* Na2LiAlF6 (Fm-3m): r²SCAN+rVV10 ΔH_f -3.44 eV atom⁻¹
* CsSb2F7 (P2, #3), without spin polarization: DFT (r2SCAN) ΔH_f -2.59 eV atom⁻¹
* PdSnS (R3, #146): hybrid DFT (HSE06) ΔH_f -0.56 eV atom⁻¹
* Tl2PtBr4 (I4/mmm, #139): rev-vdW-DF2 ΔH_f -0.57 eV atom⁻¹
* ThNi2H2 (P6/mmm, #191): DFT (r2SCAN) ΔH_f -0.39 eV atom⁻¹
* ZrSiO (P4/nmm, #129): DFT (r2SCAN) ΔH_f -1.94 eV atom⁻¹
* PtSbTe (P213, #198): DFT (r2SCAN) ΔH_f -0.43 eV atom⁻¹
* RbTi3Bi3Te (R-3m, #166): DFT (r2SCAN) ΔH_f -0.47 eV atom⁻¹
* Na3LiTi2O6 (P1): hybrid DFT (HSE06) ΔH_f -2.57 eV atom⁻¹
* Ni3MnO4 (Pm-3m, #221): r²SCAN+U ΔH_f -1.38 eV atom⁻¹
* Si3H2S (P21/m, #11): HSE06+D3 ΔH_f -0.10 eV atom⁻¹
* Li2Be4Al2B3 (I4/mmm, #139): DFT (PBEsol) ΔH_f 0.04 eV atom⁻¹
* Mg15H22F8 (C2/m): hybrid DFT (HSE06) ΔH_f -1.10 eV atom⁻¹
* AuCl (gold(I) chloride) (I41/amd, #141): rev-vdW-DF2 ΔH_f -0.27 eV atom⁻¹; vs observed: formation enthalpy = -35 kJ/mol (298 K)
* AgGe2SbTe4 (R3m, #160): DFT (r2SCAN) ΔH_f -0.05 eV atom⁻¹
* BiThTe (P4/nmm, #129): rev-vdW-DF2 ΔH_f -0.93 eV atom⁻¹
* InTe (indium monotelluride) (Fm-3m, #225): DFT (r2SCAN) ΔH_f -0.39 eV atom⁻¹; vs observed: InTe (I4/mcm): formation enthalpy = -17.2 kcal/mol (298 K)
* TiVSnC (P-3m1, #164): r²SCAN+rVV10 ΔH_f -0.63 eV atom⁻¹
* Hg2W2TeSe3 (P3m1, #156), without spin polarization: r²SCAN+rVV10 ΔH_f -0.33 eV atom⁻¹
* SbO2F (Cc): r²SCAN+D4 ΔH_f -1.75 eV atom⁻¹
* Ti2TaGe (P4/mmm, #123): DFT (r2SCAN) ΔH_f -0.39 eV atom⁻¹
* Ru3Al2B2 (Cmmm): DFT (r2SCAN) ΔH_f -0.51 eV atom⁻¹
* Lu2S3 (lutetium sulfide) (Pnma, #62): r²SCAN+rVV10 ΔH_f -2.31 eV atom⁻¹
* AlP2 (Pa-3): DFT (r2SCAN) ΔH_f -0.26 eV atom⁻¹
* KNb2Cl11 (P-1, #2): r²SCAN+rVV10 ΔH_f -1.70 eV atom⁻¹
* TaVAl6 (P4/mmm): DFT (r2SCAN) ΔH_f -0.35 eV atom⁻¹
* KTaW2O9 (Cm): DFT (r2SCAN) ΔH_f -2.53 eV atom⁻¹
* PbCr2Se4 (P2/m, #10): r²SCAN+rVV10 ΔH_f -0.73 eV atom⁻¹
* NaLi2Cu2S3 (P-3m1): r²SCAN+rVV10 ΔH_f -0.89 eV atom⁻¹
* CaZrHg6 (Fm-3m, #225): DFT (r2SCAN) ΔH_f -0.25 eV atom⁻¹
* Ca8Si19O40F12 (P1, #1): DFT (r2SCAN) ΔH_f -3.28 eV atom⁻¹
* CaIn2Te (I4/mmm): DFT (PBEsol) ΔH_f -0.58 eV atom⁻¹